DFT results

DFT (r2SCAN) run on La4Zn3 (space group R-3m) finished: unscreened free-carrier plasma energy ħω_p = 3.14 eV, lowest plasmon energy ħω_pl = 11.67 eV, −ε′/ε″ (633 nm) = 0.22, total solar absorptance of an opaque surface = 38 %, VLT (10 nm film) = 24 %, bandwidth of hyperbolic dispersion = 0.00 eV